{"compound": "KSmTe2", "space_group": "Fd-3m, #227", "system": "non-spin-polarized", "method": "PBE", "mass density [g/cm3]": 5.00}
{"compound": "δ-Ni2Si", "method": "r2SCAN", "mass density [g/cm3]": 7.56, "decomposition energy (negative if stable) [meV/atom]": -46, "cohesive energy per atom [eV atom⁻¹]": 5.19, "density of states at the Fermi level [per eV per atom]": 0.47, "experimental value": "density 7.23 g/cm³ (orthorhombic)"}